With rev-vdW-DF2 on r2SCAN+rVV10 geometries, we obtain for one Cl2 molecule in amorphous SiO$_{2}$ with one OH group per six Si atoms (Si$_{36}$O$_{75}$H$_{6}$ model) (at one cell's bottleneck, in a ring of 8 Si and 8 O atoms, centred 0.69 Å from the nearest atom of the undisturbed glass, closest contact Cl to H 2.17 Å) (remark: not checked against measurements; the glass is a bond-switching model; a lower path may be missing) a bottleneck energy of the easiest permeation path through the glass, relative to the permeant in vacuum of 2.21 eV and a diffusion energy barrier ΔE$_{diff}$ (top of the easiest pathway through the glass, with the lowest-energy site as zero) of 2.70 eV. With LAK on r2SCAN geometries, we obtain for an O atom (bonded to 2 Ga and 1 Zn at 1.84 to 1.96 Å) in non-crystalline In–Ga–Zn oxide with [In]:[Ga]:[Zn] = 3:1:1 (no defects, quench #6) (remark: such values missed their lab check; a learned potential made the glass) a ¹⁷O NMR quadrupolar coupling parameter C_Q of 5.64 MHz. With PBEsol on r2SCAN geometries, we obtain for a substitutional Ga impurity at the Si site in pentatitanium trisilicide (No. 193) (remark: not checked against measurements) a dissolution energy of Ga with elemental bulk Ga and Si as reference states of 0.96 eV. Calculations on Rh in solid solution in titanium monocarbide (No. 225) (rich limits from the elemental reference phases or the onset of spontaneous vacancy formation, neglecting secondary compound phases) with DFT-r2SCAN (remark: this method missed its lab check; this route is in doubt) yield an activation energy for Ti-vacancy-mediated diffusion at equilibrium under Ti-rich conditions, referenced to the most stable site of 9.57 eV and an equilibrium activation energy for diffusion by the Ti vacancy mechanism, relative to its most stable site (C-rich limit) of 8.77 eV. With RPBE, we obtain for diffusion of the interstitial B along the (114)[1-10] symmetric tilt grain boundary in C11b MoSi2 (remark: not checked against measurements) an energy change on moving the defect from bulk MoSi$_{2}$ to the boundary (negative if energetically favourable) of -1.38 eV. With r2SCAN ΔSCF on r2SCAN+rVV10 geometries, we obtain for a C atom (bonded to H and 2 C) of intact adsorbed hexafluoroacetylacetone (enol) on hydroxylated monoclinic HfO$_{2}$(001) surface (7.6 bridging OH/nm²) (coverage = 0.95/nm2) (remark: its lab check passed, but had no case like this; at best metastable, as a reacted form is lower) a BE(C 1s) relative to E$_{vac}$ of the surface prior to adsorption (single-line experimental calibration) of 289.51 eV. Calculations on Sn substituted for Ti at the (011) twin boundary in TiSi$_{2}$ (C54 structure) (solute density 0.88 per nm², axis labels chosen so that a < b < c) with RPBE (remark: not checked against measurements) yield a segregation energy at the most favorable site relative to the corresponding bulk TiSi$_{2}$ site, negative if segregating of -0.79 eV. With DFT-PBEsol, we obtain for cobalt aluminide (No. 221) (shear plane (110), shear direction [1$\bar{1}$1], remaining stresses zero) (remark: the same calculation in r2SCAN missed its lab check) an ideal shear strength τ$_{max}$ (first peak of true stress vs. strain) of 13.9 GPa.